When an O atom (bonded to 2 Hf at 1.92 to 2.01 Å with an angle of 138°; 2.6 Å into the amorphous HfO2 from the interface) in a stack of HfO2 on InAs(001) (In-term.) is calculated with r2SCAN ΔSCF on HSE06 geometries (remark: atoms' shifts narrowly missed their lab check; one small model of the interface), the EB − ⟨EB⟩ for O 1s (average taken inside the amorphous HfO2) is -0.81 eV. We ran HSE06 ΔSCF on r2SCAN geometries on an O atom (neighbours In at 2.07 Å (which has 5 O), In at 2.19 Å (5 O), In at 2.29 Å (5 O), In at 2.43 Å (6 O); 3.05 Å from the defect) at an O vacancy holding one H (charge -1; as H on metal; the missing O was bonded to 4 In; nearest metals In at 1.7 Å, In at 1.9 Å, In at 2.2 Å, In at 3.1 Å and In at 3.7 Å) in amorphous In-Ga-Zn-O (In:Ga:Zn = 10:1:1) (remark: not checked against measurements; a learned potential made the glass; it may ionize in a larger cell; metals trap two of the electrons, and in HSE06 such forms are almost never as stable as charge +1; without the cell's charged background, about 0.2 eV higher per unit of positive charge) and found that its O 1s binding energy relative to the average for oxygen in the defect-free film is 0.13 eV. When an O atom (bonded to C and Si; one of 3 alike) of intact adsorbed Si(OEt)4 on clean α-Al2O3(0001) slab (adsorption density 0.73 nm⁻²) is calculated with HSE06 ΔSCF on r2SCAN+rVV10 geometries (remark: not checked against measurements), the O 1s CLS (ref. O bonded to C and Si in Si(OEt)4 gas) is 0.46 eV. When an O atom (neighbours Ga at 1.82 Å (which has 4 O), Zn at 1.91 Å (4 O), Ga at 1.92 Å (4 O); 2.49 Å from the defect) at interstitial H (charge -1; as H on metal; nearest metals Zn at 1.7 Å, Ga at 1.8 Å, Ga at 3.0 Å, Zn at 3.3 Å and Ga at 3.3 Å) in amorphous InGaZnO4 quenched at 3 K/ps is calculated with LAK ΔSCF on r2SCAN geometries (remark: not checked against measurements; a learned potential made the glass; usually not the lowest form at this charge; includes a lasting rearrangement of the glass; without the cell's charged background, about 0.2 eV higher per unit of positive charge), the O 1s binding energy relative to the average for oxygen in the defect-free film is -0.05 eV. When an O atom (neighbours Zn at 1.87 Å (which has 3 O), Zn at 2.06 Å (5 O), In at 2.09 Å (5 O), Zn at 2.13 Å (5 O); 2.45 Å from the defect) at an O vacancy (charge +2; the missing O was bonded to 1 In and 3 Zn; nearest metals Zn at 2.0 Å, Zn at 2.3 Å, In at 2.6 Å, Zn at 2.7 Å and Zn at 3.3 Å) in amorphous InZnO_x (In/Zn = 1/3) is calculated with r2SCAN ΔSCF (remark: not checked against measurements; a learned potential made the glass; without the cell's charged background, about 0.2 eV higher per unit of positive charge), the O 1s binding energy relative to the average for oxygen in the defect-free film is 0.17 eV. We ran r2SCAN ΔSCF on r2SCAN+rVV10 geometries on an O atom (in C2F3O2; bonded to C; accepting 2 H bonds from O) of the adsorbed product of the step OH* + CF3COOH → O2CCF3* + H2O on hydroxylated MgO(111), with 13.1 bridging OH per nm² (coverage 1.09 per nm²) (remark: not checked against measurements; the product may have lower forms; less sure, as electrons probably drifted into a level that the hole pulls down) and found that its O 1s binding energy minus that of O bonded to C in gaseous CF3COOH is -4.07 eV and its final-state component ΔE_final of the O 1s shift from O bonded to C in CF3COOH gas is -1.51 eV. When an O atom (bonded to 2 Si at 1.65 to 1.66 Å with an angle of 121°; 2.8 Å from the defect's centre; 1.0 Å into the amorphous SiO2 from the interface at the Si face (0001) of 4H-SiC) at an O dangling bond (backed by one Si) with F in place of the O (charge 0; 3.3 Å into the amorphous SiO2 from the interface at the Si face (0001) of 4H-SiC) in a stack of 4H-SiC slab with SiO2-covered polar surfaces is calculated with HSE06 ΔSCF (remark: atoms' shifts narrowly missed their lab check; one small model of the interface), the O 1s chemical shift relative to the same atom in the absence of the defect is -0.37 eV. We ran RPBE ΔSCF on r2SCAN+rVV10 geometries on an O atom (bonded to H and S; donating an H bond to O) of intact adsorbed MeSO3H on O(2×2)/Ru(0001) surface with hcp-site O at 1/4 ML coverage (adsorption density 0.99 nm⁻²) (remark: not checked against measurements; at best metastable, as a reacted form is lower) and found that its core-level O 1s binding-energy shift (relative to O bonded to H and S in gaseous MeSO3H, after adding the adsorbate-free surface's work function) is -2.08 eV. When an O atom (neighbours Ga at 1.80 Å (which has 4 O), Ga at 1.81 Å (4 O), In at 2.60 Å (6 O)) in amorphous In-Ga-Zn-O (In:Ga:Zn = 2:1:1) (non-defective cell, melt-quench realization 2) is calculated with r2SCAN ΔSCF (remark: not checked against measurements; a learned potential made the glass), the O 1s binding energy relative to the average for oxygen in the defect-free film is 0.08 eV. We ran r2SCAN ΔSCF on the point defect Ir_i in monoclinic hafnia (space group P21/c) (charge +3, atom: O with 1 Ir at 2.05 Å and 3 Hf at 2.13 to 2.22 Å, 2.0 Å from the defect) (remark: such values missed their lab check) and found that its O 1s binding energy shift with respect to the corresponding site in the pristine bulk is 1.50 eV, its O 1s XPS chemical shift vs. the mean of all oxygen sites in the defect-free crystal is 1.26 eV, its initial-state term of ΔEB(O 1s) (defective minus perfect crystal, same site) is 1.70 eV and its final-state relaxation contribution to the O 1s BE shift from the perfect-lattice value at the same site is -0.20 eV. We ran PBEsol ΔSCF on HSE06 geometries on an O atom (bonded to 4 Al at 1.81 to 2.03 Å; 1.6 Å into the amorphous Al2O3 from the interface) in a stack of non-crystalline ZrO2 layer over a non-crystalline Al2O3 underlayer (remark: atoms' shifts narrowly missed their lab check; one small model of the interface; includes this model's interface dipole) and found that its EB − ⟨EB⟩ for O 1s (average taken inside the amorphous ZrO2) is 0.96 eV, its initial-state contribution to the O 1s core-level shift relative to the mean line inside the amorphous ZrO2 is -0.04 eV and its final-state part of the O 1s CLS (vs. a-ZrO2 interior mean) is 1.00 eV. We ran HSE06 ΔSCF on an O atom (bonded to 1 H at 0.97 Å and 2 Si at 1.75 to 1.86 Å; bonded to the added H; 1.0 Å into the amorphous SiO2 from the interface) at interstitial H (charge +1; 1.2 Å into the amorphous SiO2 from the interface) in a stack of SiO2 on Si(111) (remark: atoms' shifts narrowly missed their lab check; one small model of the interface; a lower structure may be missing) and found that its ΔEB(O 1s) referenced to the average line position inside the a-SiO2 layer without the defect is 2.52 eV.